Simulation summary

crystal	case	method	remark	result
Ti_Zr substitutional defect in amorphous Cu50Zr50	mean over sites	RPBE on r²SCAN geometries	not checked against measurements; a learned potential made the glass; only 1 site gave a value; sites were chosen for an easy hop of the host's atom	binding energy to a neighbouring Zr vacancy (positive if they attract) -0.22 eV
Rh on Zr's site in amorphous Zr41Si11N48	mean over sites	PBEsol on r²SCAN geometries	not checked against measurements; a learned potential made the glass; some hops don't start from their lowest state; only 2 sites gave a value; sites were chosen for an easy hop of the host's atom	binding energy to a neighbouring Zr vacancy (positive if they attract) -1.12 eV; activation energy of the vacancy hop relative to Zr's own (barrier difference less binding) -0.16 eV